DFT results

r2SCAN with HSE06 band edges predicts that Fe on Zn's site in SrZnPF (space group P4/nmm) has a transition level above valence band (+1/0) of 0.76 eV, a transition level below conduction band (+1/0) of 0.95 eV, a transition level above valence band (0/-1) of 1.37 eV and a transition level below conduction band (0/-1) of 0.34 eV.